Crystal, System, Theory, Result
gaseous TaF4(SMe)⁻, "doublet, anion of: tetrafluoro(methanethiolato)tantalum", ωB97X-D3(BJ), minimum Ta–F distance between central atom and ligand 1.912 Å; longest Ta–F distance from the central atom to a ligand 1.997 Å; interatomic distance d(Ta-S) 2.348 Å; smallest F–Ta–F bond angle 88 degrees; maximum F–Ta–F valence angle 171 degrees; smallest angle between Ta–F and Ta–S bonds at the same Ta atom 90 degrees
gaseous TaF5(thf)⁻, "doublet, anion of: pentafluoro(tetrahydrofuran)tantalum", ωB97X-D3(BJ), minimum Ta–F distance between central atom and ligand 1.925 Å; longest Ta–F distance from the central atom to a ligand 2.019 Å; interatomic distance d(Ta-O) 2.292 Å; smallest F–Ta–F bond angle 88 degrees; maximum F–Ta–F valence angle 174 degrees; smallest angle between Ta–F and Ta–O bonds at the same Ta atom 80 degrees